When gaseous [VBr4]2 is calculated with PBE0-D3(BJ) (remark: a ground state's spin is unsure), the μ is 0.01 D, the E(HOMO) is -7.65 eV, the calculated E$_{LUMO}$ − E$_{HOMO}$ is 2.95 eV, the zero-point vibrational energy is 22.1 kJ mol⁻¹, the molar entropy under standard conditions of pressure, 298 K is 631 J/(mol K) and the harmonic frequency of the mode with the highest IR intensity is 382 1/cm.
When a surface Si atom (bonded to 3 O, and to N of the adsorbate; 1.4 Å below the adsorbate-free surface's top heavy atom) beside reacted HNCO (turned into CH2NO2 (with OH from the slab, on Si)) on α-cristobalite SiO$_{2}$(101) surface with 4.9 single silanol groups per nm² (θ = 0.61 nm⁻²) is calculated with HSE06 ΔSCF on r2SCAN+rVV10 geometries (remark: its lab check passed, but had no case like this; other products may be lower), the Si 2p3/2 binding energy (referenced to the vacuum level of the adsorbate-free surface, calibrated to one measured line) is 108.71 eV and the Si 2p3/2 chemical shift referenced to the substrate's own Si 2p3/2 line is 0.02 eV.
When the Si primary knock-on atom (PKA) in Si (Fd$\bar{3}$m) (PKA coordinated by 4 Si, 144-atom supercell, 0 K, recoil direction [1 -0.62 0.12], 43° from the direction to a bonded neighbor, impact parameter 1.0 Å with the Si atom 3.7 Å ahead, single trajectory, PKA energy 17.2 eV) is calculated with r2SCAN molecular dynamics, the ΔE$_{pot}$ at 37.35 fs (relative to the pristine crystal) is 10.93 eV and the ΔE$_{pot}$ at 55.55 fs (relative to the pristine crystal) is 11.57 eV.
We ran r2SCAN+rVV10 on the reaction Hf(NMe2)4 → Hf(NMe2)3* + NMe2* (Hf(NMe2)4 = tetrakis(dimethylamido)hafnium) at a full inhibitor layer of benzotriazole (bound by benzotriazole → C6H5N3*; 1.9 per nm²) on clean Ru(0001) (lateral cell area: 1.57 nm²) (remark: not checked against measurements) and found that its E(adsorbed products) − E(separated reactants) is -1.56 eV.
When an ordered monolayer of the alcohol C10H5F17O (R-OH → RO* + H*, R = 1H,1H,2H,2H-perfluorodecyl, H* on a surface anion) on bare monoclinic WO$_{3}$(001) substrate is calculated with BEEF-vdW on rev-vdW-DF2 geometries (remark: this kind of calculation missed its lab check; at one density or more, protons moved, so the layer isn't quite the equation's product), the most favorable packing density by energy per molecule (1.84 or 3.69) is 3.69 molecules/nm².
We ran LDA on the SnS-type GeS monolayer (at +2% strain along the zigzag axis with the other axis held, in a form with the polar displacement turned along the zigzag axis, on the polar form's lattice) (remark: not checked against measurements) and found that its total energy with respect to the polar structure is 59.14 meV per 4-atom cell.
When an H atom (neighbours Ga at 1.74 Å (which has 4 O), Zn at 1.77 Å (3 O); nearest O at 2.52 and 2.77 Å) at an O vacancy holding one H (charge +1; as H on metal; the missing O was bonded to 1 In, 1 Ga and 2 Zn; nearest metals Ga at 1.9 Å, Zn at 2.0 Å, In at 2.5 Å, Zn at 2.6 Å and Zn at 3.3 Å) in amorphous In-Ga-Zn oxide (In:Ga:Zn = 1:1:4) is calculated with HSE06 on r2SCAN geometries (remark: such values missed their lab check, which had only other elements; a learned potential made the glass), the ²H quadrupole coupling constant C_Q is 0.047 MHz and the quadrupolar asymmetry parameter η$_{Q}$ is 0.65.
We ran r2SCAN+rVV10//rev-vdW-DF2 on B–C bond cleavage (BC* → B* + C*) on the (211) face of Rh (remark: not checked against measurements; the slab's lower magnetic state isn't used) and found that its reaction energy relative to isolated adsorbed species, without coadsorbate interactions is -0.92 eV.